First-principles data

[ωB97X-D3(BJ)] gaseous ZrH(iPr)3, name: hydridotriisopropylzirconium: largest angle subtended at Zr by C and H = 115 degrees